DFT results

When NaBi2S3F in P21/m is calculated with B3PW91, the calculated band-gap energy is 2.8 eV.
We ran HLE17 on NaNbS$_2$ in P$\bar{6}$m2 (-3% (0001) biaxial strain, out-of-plane dimension fixed) and found that its calculated band-gap energy is 1.0 eV.
When MgIr$_2$Sn$_2$ in P$\bar{3}$m1 is calculated with HSE12s, the calculated band-gap energy is 0.0 eV.
We ran HISS on MnFeCo$_4$Ga$_2$ in P4/mmm and found that its calculated band-gap energy is 0.0 eV.
When MnFeIr$_2$Co$_2$In$_2$ in I222 is calculated with PBEsol+DMFT, the calculated band-gap energy is 0.0 eV.
When Fe$_3$Cu$_4$ in R3 is calculated with DFT-r2SCAN, the calculated band-gap energy is 0.0 eV.
When Fe$_2$Rh$_3$Ge in P$\bar{3}$m1 is calculated with PBEsol+DMFT, the calculated band-gap energy is 0.0 eV.
When rock-salt HfN in Fm-3m is calculated with MS-B86bl, the calculated band-gap energy is 0.0 eV. When it is measured, the band gap is 0 eV (a metal, no gap).
We ran DFT-r2SCAN on LaTlS$_2$ in R$\bar{3}$m and found that its calculated band-gap energy is 2.4 eV.
We ran DFT-HSE06 on AlN (aluminum nitride) in Fm$\bar{3}$m (uniaxial strain ε = -1% along [110]) and found that its calculated band-gap energy is 6.1 eV. In the lab, unstrained AlN (phase not stated) shows a band gap of 6.2 eV (extrapolated to 0 K, Varshni fit).
We ran DFT-HSE06 on Ge6SnSe8 in R-3 and found that its calculated band-gap energy is 0.9 eV.
We ran DFT-HSE06 on PdCuSn$_4$ in P4/mmm (uniaxial strain ε = -0.75% along [001]) and found that its calculated band-gap energy is 0.0 eV.